Simulation summary

Q: What does r2SCAN+rVV10 give for Li2 Na4 O5 Sn1 in #107?
A: The E_form is -1.81 eV per atom.

Task: estimate the DFT code (r2SCAN) result for GaP–InP alloy (45% InP) doped with Be to 10^18.27 cm⁻³, grown at 1000 °C, anion share 0.65 and a hydrogen partial pressure of 10^−1 bar, with a post-growth anneal at 475 °C.
Answer: log10 of the free hole concentration p in cm⁻³ 18.17, base-10 logarithm of the compensating charge per cubic centimeter 13.57 and supersaturation Δμ -0.515 eV

Q: What does RPBE give for the (001) surface of LaRuGe in P4/nmm?
A: The DFT-RPBE N2 dissociation barrier starting from the gas-phase molecule is 1.88 eV, the DFT-RPBE N2 dissociation barrier relative to the adsorbed molecule is 2.08 eV, the RPBE transition-state energy for N2 dissociation is 1.88 eV, the DFT-RPBE adsorption energy Ead of molecularly adsorbed N2 is -0.20 eV and the RPBE energy of N2 fragments coadsorbed on neighboring sites is -0.26 eV.

Q: What does HSE06 give for SrAu2O2 in I41/amd?
A: The computed E_gap is 2.22 eV.

Task: estimate the r2SCAN+rVV10 result for Br1 Mo1 Nb1 O5 in #4.
Answer: mean atomic volume 16.7 A^3/atom

Q: What does PBE give for the rock-salt LaP(100) surface in #225?
A: The surface formation energy is 0.59 J/m².

Q: What does our DFT code (PBE) give for the Pd3Rh/Ir(111) slab strained by +2% and held at 250 °C?
A: The d-band center relative to the Fermi level is -2.26 eV, the lowest second-layer exchange energy is 0.10 eV, the ΔE for CO adsorption is -1.95 eV, the M–CO stretching frequency of atop CO is 489 1/cm and the C–O stretch frequency of on-top CO is 2018 1/cm.

Task: estimate the r2SCAN+rVV10 result for the (100) surface of CaPt2Ge2 in P4/nmm.
Answer: surface formation energy 1.06 J/m²

Task: estimate the r2SCAN+rVV10 result for ordered Ba0.2Ca0.8Te in #87.
Answer: E_form -1.93 eV per atom

Task: estimate the optB86b-vdW result for Br2 C1 Sc2 in #166.
Answer: E_form -1.25 eV per atom

Q: What does r2SCAN give for F6 Pb1 Zr1 in #12?
A: The net magnetization is 0.00 μB/atom.

Q: What does r2SCAN give for C2 Gd2 I1 Th1 in #164?
A: The mean atomic volume is 22.2 A^3/atom.

Task: estimate the r2SCAN result for Al1 Re1 Si1 in #129.
Answer: computed E_gap 0.57 eV

Q: What does PBE give for CsPtGa in P4/nmm?
A: The net magnetization is 0.00 μB/atom.

Task: estimate the r2SCAN+rVV10 result for Hf1 O4 Pb1 in #7.
Answer: E_form -2.41 eV per atom

Q: What does VASP (PBEsol with hybrid band edges) give for a crystal of CuScO2 with magnesium doping of 10^18.3 per cm³, thermally annealed at 600 °C following 600 °C growth at anion share 0.2 and copper share 0.5 under hydrogen at 10^−1.5 bar (remark: hydrogen from H2 or its compound with the anion, whichever gives it the lower chemical potential)?
A: The log10 of the free hole concentration p in cm⁻³ is 17.48, the base-10 logarithm of the compensating charge per cubic centimeter is 16.86 and the supersaturation Δμ is -0.254 eV.

Task: estimate the r2SCAN result for InSe: monolayer InSe with 3 O and 1 Se added, structure 4066db.
Answer: energy relative to the starting structure -7.55 eV

Task: estimate the r2SCAN result for Heusler ScCu2Ga in #225.
Answer: E_form -0.40 eV per atom

Task: estimate the r2SCAN result for Ac1 Li1 Rh4 in #187.
Answer: E_form -0.36 eV per atom

Task: estimate the r2SCAN+rVV10 result for Cl13 Na5 Pb2 in #2.
Answer: E_form -1.49 eV per atom

Q: What does r2SCAN give for V4Cr8B16H in Cmm2 (no spin)?
A: The mean atomic volume is 7.8 A^3/atom.

Task: estimate the r2SCAN result for O5 Sb2 in #15.
Answer: E_form -1.42 eV per atom
Experiment gives it a formation enthalpy of -230 kcal/mol (291 K).

Q: What does our DFT code (r2SCAN) give for WS2–MoS2 alloy (10% MoS2) doped with Nb to 10^20.5 cm⁻³, grown at 800 °C, anion share 0.85 and a hydrogen partial pressure of 10^−2 bar, with a post-growth anneal at 500 °C (remark: hydrogen from H2 or its compound with the anion, whichever gives it the lower chemical potential)?
A: The log10 of the free hole concentration p in cm⁻³ is 20.50, the acceptor ionisation energy is 0.109 eV and the supersaturation Δμ is -0.117 eV.

Task: estimate the r2SCAN result for O7 Sr2 Ta2 in #227.
Answer: E_form -3.27 eV per atom